Computed values

- cubic strontium titanium trioxide, F substituting for O, 1-in-24 replacement: DFT (PBEsol) (remark: doubtful) substitution energy -0.48 eV